First-principles data

Formula  Symmetry  Method  Average net Bader charge per Mg atom [e]  Average net Bader charge per Pd atom [e]  Average net Bader charge per In atom [e]
Mg4PdIn2  No. 65  DFT (r2SCAN)  1.45  -2.93  -1.44